Calculated properties

When C24H19NO5S (P1) is calculated with r2SCAN+rVV10, the nearest neighbours (C–H) is 1.08 Å, the nearest neighbours (C–O) is 1.22 Å, the nearest neighbours (O–N) is 1.23 Å, the nearest neighbours (C–N) is 1.30 Å, the nearest neighbours (C–C) is 1.35 Å and the nearest neighbours (C–S) is 1.70 Å.